DFT (r2SCAN) predicts that monoclinic ordered Nb₅Mo₀.₅W₀.₅ (space group C2/m) (remark: doubtful: it includes the strain energy of another functional's geometry) has an energy of mixing ΔE_mix (reference states: Nb₅Mo and Nb₅W, both in space group P-3m1) of -0.375 meV per atom.